{"formula": "ordered In0.25Ga0.5Al0.25P", "sg": "P-4m2, no. 115", "case": "+0.5% biaxial strain in the (001) plane", "xc": "SevenNet-0 (machine-learned potential)", "energy relative to the unstrained cell [meV/atom]": 0.350, "mean in-plane stress, positive in tension [GPa]": 0.509}
{"formula": "Al2PAs", "sg": "R3m", "case": "+1.5% biaxial strain in the (0001) plane", "xc": "DFT (LDA)", "energy relative to the unstrained cell [meV/atom]": 5.162, "mean in-plane stress, positive in tension [GPa]": 2.518}
{"formula": "Al2Se5", "sg": "I4/m, no. 87", "case": "+0.5% biaxial strain in the (001) plane", "xc": "DFT-PBEsol", "energy relative to the unstrained cell [meV/atom]": 0.117, "mean in-plane stress, positive in tension [GPa]": 0.238}
{"formula": "BaAu2O4", "sg": "I41/a", "case": "+2.4% uniaxial strain along [001], other dimensions held", "xc": "r2SCAN+D3(BJ)-ATM", "energy relative to the unstrained cell [meV/atom]": 6.474, "uniaxial stress, positive in tension [GPa]": 5.549}
{"formula": "L12 Pd3Sn", "sg": "Pm-3m", "case": "+1.2% biaxial strain in the (001) plane", "xc": "AM05", "energy relative to the unstrained cell [meV/atom]": 2.377, "mean in-plane stress, positive in tension [GPa]": 2.225}
{"formula": "ordered Cd0.5Zn0.5S0.5Se0.5", "sg": "P3m1, no. 156", "case": "-0.8% biaxial strain in the (0001) plane", "xc": "DFT (LDA)", "energy relative to the unstrained cell [meV/atom]": 1.238, "mean in-plane stress, positive in tension [GPa]": -0.979}
{"formula": "gallium(III) antimonide", "case": "+1.6% biaxial strain in the (111) plane", "xc": "optB86b-vdW", "energy relative to the unstrained cell [meV/atom]": 4.514, "mean in-plane stress, positive in tension [GPa]": 1.616}
{"formula": "In2ScYN4", "sg": "I-4m2, no. 119", "case": "+4.5% biaxial strain in the (001) plane", "xc": "SevenNet-l3i5 (machine-learned potential)", "energy relative to the unstrained cell [meV/atom]": 37.45, "mean in-plane stress, positive in tension [GPa]": 9.353}
{"formula": "KRb3Pd2H4", "sg": "Amm2", "case": "-2.4% uniaxial strain along [010], other dimensions held", "xc": "MACE-MPA-0 (machine-learned potential)", "energy relative to the unstrained cell [meV/atom]": 1.610, "uniaxial stress, positive in tension [GPa]": -0.980}
{"formula": "AgCs3Te", "sg": "P63/m, no. 176", "case": "-1.5% uniaxial strain along [0001], other dimensions held", "xc": "DFT-r2SCAN", "energy relative to the unstrained cell [meV/atom]": 1.022, "uniaxial stress, positive in tension [GPa]": -0.449}
{"formula": "InGaSSe", "sg": "P3m1", "case": "-1.5% biaxial strain in the (0001) plane", "xc": "DFT (LDA)", "energy relative to the unstrained cell [meV/atom]": 3.579, "mean in-plane stress, positive in tension [GPa]": -1.589}
{"formula": "3R-WS2", "sg": "R3m", "case": "+4.5% biaxial strain in the (0001) plane, other dimensions held", "xc": "DFT (LDA)", "energy relative to the unstrained cell [meV/atom]": 63.08, "mean in-plane stress, positive in tension [GPa]": 12.22}
{"formula": "Zn3PI3", "sg": "Pm", "case": "-2.4% uniaxial strain along [100]", "xc": "PET-OMat-S (machine-learned potential)", "energy relative to the unstrained cell [meV/atom]": 3.050, "uniaxial stress, positive in tension [GPa]": -1.318}
{"formula": "dicopper oxide", "sg": "Pn-3m, no. 224", "case": "-1.5% uniaxial strain along [110]", "xc": "DFT-r2SCAN", "energy relative to the unstrained cell [meV/atom]": 0.186, "uniaxial stress, positive in tension [GPa]": -0.308}
{"formula": "barium zinc oxide", "sg": "Cmcm, no. 63", "case": "-0.5% biaxial strain in the (001) plane", "xc": "PET-OMAD-S (machine-learned potential)", "energy relative to the unstrained cell [meV/atom]": 0.545, "mean in-plane stress, positive in tension [GPa]": -1.141}
{"formula": "AlB7N8", "sg": "P3m1", "case": "-1% biaxial strain in the (0001) plane", "xc": "PET-OMat-S (machine-learned potential)", "energy relative to the unstrained cell [meV/atom]": 3.781, "mean in-plane stress, positive in tension [GPa]": -9.499}
{"formula": "GeTiO4", "sg": "Cc", "case": "-1% biaxial strain in the (100) plane", "xc": "DFT-r2SCAN", "energy relative to the unstrained cell [meV/atom]": -0.123, "mean in-plane stress, positive in tension [GPa]": -0.062}
{"formula": "ordered Cd0.6Hg0.4S", "sg": "R3m, no. 160", "case": "-2% uniaxial strain along [0001]", "xc": "Stillinger-Weber (force field)", "energy relative to the unstrained cell [meV/atom]": 3.070, "uniaxial stress, positive in tension [GPa]": -1.957}
{"formula": "In2BaTeSe3", "sg": "C2, no. 5", "case": "-1% biaxial strain in the (100) plane", "xc": "PET-OMat-S+D3(BJ) (machine-learned potential)", "energy relative to the unstrained cell [meV/atom]": 1.059, "mean in-plane stress, positive in tension [GPa]": -0.538}
{"formula": "Cs2GeF2Cl4", "sg": "I4/mmm", "case": "+3% biaxial strain in the (001) plane, other dimensions held", "xc": "DFT-r2SCAN", "energy relative to the unstrained cell [meV/atom]": 3.205, "mean in-plane stress, positive in tension [GPa]": 0.552}
{"formula": "Ni2Ti", "sg": "Fd-3m, no. 227", "case": "+1.6% uniaxial strain along [001]", "xc": "PET-OMAD-S (machine-learned potential)", "energy relative to the unstrained cell [meV/atom]": 1.642, "uniaxial stress, positive in tension [GPa]": 2.760}
{"formula": "ordered GeS0.2Se0.2Te0.6", "sg": "Cm, no. 8", "case": "+2% biaxial strain in the (001) plane, other dimensions held", "xc": "DFT (LDA)", "energy relative to the unstrained cell [meV/atom]": 6.163, "mean in-plane stress, positive in tension [GPa]": 1.964}
{"formula": "ordered ZrTiGe0.5Si0.5", "sg": "P4mm, no. 99", "case": "+2% biaxial strain in the (001) plane, other dimensions held", "xc": "PET-OMat-S (machine-learned potential)", "energy relative to the unstrained cell [meV/atom]": 12.36, "mean in-plane stress, positive in tension [GPa]": 5.303}
{"formula": "CaWO4", "sg": "I41/a", "case": "+1.5% shear strain between [001] and [110]", "xc": "DFT-PBEsol", "energy relative to the unstrained cell [meV/atom]": 0.263, "shear stress [GPa]": 0.440}
{"formula": "Au2BaP4", "sg": "Fddd, no. 70", "case": "+1% biaxial strain in the (010) plane", "xc": "N12", "energy relative to the unstrained cell [meV/atom]": 0.574, "mean in-plane stress, positive in tension [GPa]": 0.493}
{"formula": "Y6C3Se2S", "sg": "C2/m", "case": "+1.5% biaxial strain in the (001) plane, other dimensions held", "xc": "PET-MAD-S 1.6 (machine-learned potential)", "energy relative to the unstrained cell [meV/atom]": 6.211, "mean in-plane stress, positive in tension [GPa]": 3.248}
{"formula": "trirutile-type Bi2MgO6", "case": "+1% biaxial strain in the (001) plane", "xc": "DFT-PBEsol", "energy relative to the unstrained cell [meV/atom]": 1.608, "mean in-plane stress, positive in tension [GPa]": 1.985}
{"formula": "Al3NPAs", "sg": "Imm2, no. 44", "case": "+0.5% uniaxial strain along [010]", "xc": "DFT-r2SCAN", "energy relative to the unstrained cell [meV/atom]": 0.203, "uniaxial stress, positive in tension [GPa]": 0.774}
{"formula": "ordered Ba0.5Sr0.5AlGaO4", "sg": "P-3, no. 147", "case": "+0.5% biaxial strain in the (0001) plane", "xc": "PET-MAD-S 1.6 (machine-learned potential)", "energy relative to the unstrained cell [meV/atom]": 0.516, "mean in-plane stress, positive in tension [GPa]": 1.175}
{"formula": "Ti2Ge5C7", "sg": "R3m, no. 160", "case": "-2.4% biaxial strain in the (0001) plane", "xc": "GFN1-xTB (tight binding)", "energy relative to the unstrained cell [meV/atom]": 15.77, "mean in-plane stress, positive in tension [GPa]": -8.966}
{"formula": "enargite-type copper(I) tetrathiophosphate", "case": "+1.6% biaxial strain in the (001) plane, other dimensions held", "xc": "PET-MAD-S 1.6 (machine-learned potential)", "energy relative to the unstrained cell [meV/atom]": 4.903, "mean in-plane stress, positive in tension [GPa]": 2.789}
{"formula": "KIF2", "sg": "P63/mmc", "case": "+3% biaxial strain in the (10-10) plane", "xc": "LDA+SOC", "energy relative to the unstrained cell [meV/atom]": 4.445, "mean in-plane stress, positive in tension [GPa]": 0.991}